Computed values

Compound; Symmetry; Case; Theory; Remark; Result
In5GaP6; P31m, trigonal; -; DFT-PBE; -; "hole mass (harmonic mean over directions) 0.142 m_e; energy of mixing from GaP and InP in the P63mc structure 7.126 meV/atom"
CsNaK2Cl4; Amm2, orthorhombic; -; DFT-PBEsol; doubtful; hole mass (harmonic mean over directions) 2.878 m_e
Li3PSe3S; Cm, monoclinic; -; PBE+D4; -; "hole mass (harmonic mean over directions) 0.961 m_e; energy of mixing from Li3PS4 and Li3PSe4 in the I-42m structure 1.029 meV/atom"
YLuTaNbO8; P2, monoclinic; -; DFT-PBE; -; "hole mass (harmonic mean over directions) 1.890 m_e; energy of mixing from Lu2TaNbO8 and Y2TaNbO8 in the P2 structure 0.460 meV/atom"
HfSnO4; P21212, orthorhombic; -; DFT-PBE; doubtful; hole mass (harmonic mean over directions) 1.658 m_e
InGaAl2O6; Cm; -; r2SCAN+D4; -; hole mass (harmonic mean over directions) 1.157 m_e
Mg6SeSTe4; C2/m, monoclinic; -; DFT-PBE; -; hole mass (harmonic mean over directions) 0.474 m_e
BN; Fmm2, orthorhombic; two-dimensional (2D) nanosheet, 3-layer slab; rev-vdW-DF2; -; hole mass (harmonic mean over directions) 0.698 m_e
Ge2Sb2S5; P-3m1; -; r2SCAN+rVV10; doubtful; hole mass (harmonic mean over directions) 0.288 m_e
SnGe3Si8; P1, triclinic; -; DFT (r2SCAN); -; hole mass (harmonic mean over directions) 0.177 m_e
In2GaAs3; Cc, monoclinic; -; LAK; -; hole mass (harmonic mean over directions) 0.118 m_e
Cd2AsPSe6; R3; -; rVV10; doubtful; hole mass (harmonic mean over directions) 0.629 m_e
Cs2Ga2TeS3; P1, triclinic; -; DFT-PBE; -; "hole mass (harmonic mean over directions) 1.576 m_e; energy of mixing from CsGaS2 and CsGaTe2 in the C2/c structure 6.451 meV/atom"
MgCN2; C2/m, monoclinic; -; mBJ; -; hole mass (harmonic mean over directions) 1.315 m_e
InGaSe2; C2/m, monoclinic; -; r2SCAN+D3(BJ); -; hole mass (harmonic mean over directions) 0.295 m_e
Sn5S7Se3; Cm, monoclinic; two-dimensional (2D) nanosheet, 2-layer slab; PBE+D3(BJ); -; hole mass (harmonic mean over directions) 0.404 m_e